formula; symmetry; system; functional; result
trimolybdenum silicide; Pm3̄n; random distribution of Si on the Mo sublattice, c = 3.1/100 per lattice site, or 4% relative to Mo sites only; GGA-PBEsol; "minimum interatomic distance r_min for Si-Si pairs 2.52 angstrom; minimum Si–Mo nearest-neighbor distance 2.35 angstrom; minimum interatomic distance r_min for Mo-Mo pairs 2.40 angstrom"
titanium carbide; Fm3̄m; random distribution of Si on the Ti sublattice, c = 12.0/100 per lattice site, or 24% relative to Ti sites only; GGA-PBEsol; "minimum interatomic distance r_min for Si-Si pairs 2.96 angstrom; minimum Si–Ti nearest-neighbor distance 2.93 angstrom; minimum Si–C nearest-neighbor distance 1.99 angstrom; minimum interatomic distance r_min for Ti-Ti pairs 2.94 angstrom; minimum Ti–C nearest-neighbor distance 2.09 angstrom; minimum interatomic distance r_min for C-C pairs 2.78 angstrom"